Zr2AgIn [P4/mmm]; r2SCAN; formation energy from the elements -0.2 eV per atom
TaRh4Al5 (110) surface [P4/mmm], d_slab = 4.2 Å; HSE06 (remark: doubtful: it includes the strain energy of another functional's geometry); surface energy 2.1 J/m2